The band of the antisymmetric C-H stretch of CH3 bonded to C (mixed with the C-H stretch of CH2 bonded to C and N; the lower in wavenumber of 2 such; 8 modes per cell) at the reacting site after the step Hf(NEtMe)4 → Hf(NEtMe)3* + NEtMe* on bare α-quartz SiO2(0001), closed by siloxane bridges (1.4 nm² supercell) was studied in r²SCAN+rVV10 (remark: such values missed their lab check in r2SCAN+rVV10; the product may have lower forms), where its lowest harmonic normal-mode frequency within the band equals 3074 cm⁻¹ and its highest harmonic frequency in the band equals 3098 cm⁻¹. Within r²SCAN+rVV10, the band of the bend of SiH bonded to three Si (8 modes per cell) at the reacting site after the step SiHCl3(g) → SiCl3* + H* (at two bonded surface atoms (bare Si and bare Si)) on otherwise H-terminated Si(110) (1.3 nm² supercell) (remark: the product may have lower forms) is found to have a lowest harmonic normal-mode frequency within the band of 609 cm⁻¹ and a highest harmonic frequency in the band of 661 cm⁻¹.